beta-Ga2O3 [C2/m], Si on Ga's site next to interstitial H, charge 0, on the Ga site with 4 O at 1.84 to 1.87 Å, atom: Si with 1 H at 1.55 Å and 4 O at 1.70 to 1.75 Å, part of the defect by DFT (r2SCAN) → net Bader charge on Si in the ground state 3.16 e
clean Si(100)-p(2×2) with buckled dimers, Si atom (bonded to 3 C and Cl) of intact adsorbed SiMe3Cl, adsorbed at a surface density of 0.85 × 10¹⁴ per cm² by r2SCAN on r2SCAN+rVV10 geometries (remark: at best metastable, as a reacted form is lower) → Si Bader charge (ground state) 2.79 e
alpha-quartz silicon dioxide [#154], phosphorus substituting for oxygen, in the q = -1 charge state by DFT (r2SCAN) → mean QTAIM charge q(Si) of 2 atoms 2.1 Å from the centre of the defect 2.95 e, mean QTAIM charge q(O) of 3 atoms 3.0 Å from the centre of the defect -1.63 e, Bader partial charge q on one silicon atom lying 3.0 Å from the defect center 3.23 e, mean QTAIM charge q(O) of 4 atoms 3.1 Å from the centre of the defect -1.63 e, mean QTAIM charge q(O) of 2 atoms 3.2 Å from the centre of the defect -1.62 e, Bader partial charge q on one oxygen atom lying 3.3 Å from the defect center -1.62 e
4H-silicon carbide, complex formed by arsenic substituting for silicon and boron substituting for carbon, 4H host, defect charge 0, C site (C–Si 4 × 1.89 Å) and Si site (Si–C 4 × 1.89–1.90 Å) by DFT (r2SCAN) → Bader partial charge q on one silicon atom lying 3.9 Å from the defect center 2.74 e